We ran optB86b-vdW on a parallel bilayer of MoSe2 in AbA AbA stacking (under a vertical pressure of 2 GPa, sites lettered from the bottom, anions in capitals) (remark: not checked against measurements; sensitive to the choice of valence shells) and found that its energy (enthalpy) difference with respect to the AbA BcB configuration is 145.36 meV per unit cell and its van der Waals gap (distance between facing atomic planes) is 3.552 Å. We ran optB86b-vdW on a parallel bilayer of H-MoTe2 in AbA AbA stacking (under a vertical pressure of 8 GPa, sites lettered from the bottom, anions in capitals) (remark: not checked against measurements; sensitive to the choice of valence shells) and found that its energy (enthalpy) difference with respect to the AbA BcB configuration is 460.41 meV per unit cell and its van der Waals gap (distance between facing atomic planes) is 3.538 Å. We ran rev-vdW-DF2 on a stack of two identically oriented WSe₂ monolayers with an interlayer registry halfway between AbA BcB and AbA CaC (under a vertical pressure of 1 GPa, sites lettered from the bottom, anions in capitals) (remark: not checked against measurements; sensitive to the choice of valence shells) and found that its energy (enthalpy) difference with respect to the AbA BcB configuration is 23.07 meV per unit cell and its van der Waals gap (distance between facing atomic planes) is 3.175 Å. When a stack of two identically oriented WS₂ monolayers with an interlayer registry halfway between AbA BcB and AbA CaC (under a vertical pressure of 0.5 GPa, sites lettered from the bottom, anions in capitals) is calculated with rev-vdW-DF2 (remark: not checked against measurements; sensitive to the choice of valence shells), the energy (enthalpy) difference with respect to the AbA BcB configuration is 18.36 meV per unit cell and the van der Waals gap (distance between facing atomic planes) is 3.100 Å. When AA-stacked bilayer MoS₂ (parallel, AbA AbA) (under a vertical pressure of 1 GPa, sites lettered from the bottom, anions in capitals) is calculated with HSE06-D3(BJ) on r2SCAN+rVV10 geometries (remark: not checked against measurements; sensitive to the layer spacing, which this method didn't relax), the energy (enthalpy) difference with respect to the AbA BcB configuration is 149.77 meV per unit cell.